DFT results

With MPB, on r²SCAN with the gap of HSE06, we obtain for the zinc aluminum telluride Zn3Al2Te6 [C2, monoclinic] (gap: HSE06, wavelength: 560, height: 112) a minimum waveguide pitch (two guides, λ = 560 nm) of 477 nm.